| Compound | Space group | System | Theory | Remark | Result |
|---|---|---|---|---|---|
| gaseous NbHEt4 | - | name: tetraethylhydridoniobium | ωB97M-V//ωB97X-D3(BJ) | not checked against measurements | vertical IE 8.43 eV; adiabatic IP (cation undergoes rearrangement) 5.71 eV; electron affinity at the fixed neutral geometry 0.07 eV; AEA 0.94 eV; vertical detachment energy of the anion 1.31 eV |
| InAlP2 | P-4m2 | Pd on Al's site, in the growth that favours it most, with chemical potentials relative to the elements of -0.79 eV for Pd and -1.14 eV for Al | r2SCAN with HSE06 band edges | not checked against measurements | formation energy (charge +3, Fermi level at VBM) 2.26 eV; formation energy (charge +2, Fermi level at VBM) 1.81 eV; formation energy (charge +1, Fermi level at VBM) 1.75 eV; formation energy (charge 0, Fermi level at VBM) 2.16 eV; formation energy (charge -1, Fermi level at VBM) 3.06 eV; formation energy (charge -2, Fermi level at VBM) 4.71 eV |